Simulation summary

compound, method, remark, log10 of the forward rate constant in s⁻¹ at 200 °C, log10 of the forward rate constant in s⁻¹ at 300 °C, log10 of the forward rate constant in s⁻¹ at 400 °C, "lg(k_rev/s⁻¹) at 300 °C, site-normalised, unit coverages"
reaction Co(cyclo[CCHCHCHCH])(Cp)* → Co(Cp)* + cyclo[CCHCHCHCH]* on Al/Co-terminated CoAl(110), harmonic transition-state theory on rev-vdW-DF2, this method missed its lab check on barriers; the program warned about an electronic state, 4.0, 5.6, 6.8, 8.9
bond scission of adsorbed CH3CHC(O)CCHCHC that gives CH3CC(O)CCHCHC* and H* on iridium (111), harmonic transition-state theory on RPBE//rev-vdW-DF2, -, 10.2, 10.8, 11.2, 8.9
SiHN(CH3)2* → N(CH3)2* + SiH* on Ni/Si-terminated NiSi(111), harmonic transition-state theory on r2SCAN+rVV10//rev-vdW-DF2, the same calculation in rev-vdW-DF2 missed its lab check on barriers, 11.6, 12.0, 12.2, 6.3
the reaction cyclo[C(CH2CH3)(SiCl)CHCHCHCH]* → cyclo[C(CH2CH3)(Si)CHCHCHCH]* + Cl* on Ni-terminated δ-Ni2Si(100) (axes b < a < c), harmonic transition-state theory on r2SCAN+rVV10//rev-vdW-DF2, the same calculation in rev-vdW-DF2 missed its lab check on barriers, 8.6, 9.4, 9.9, 3.3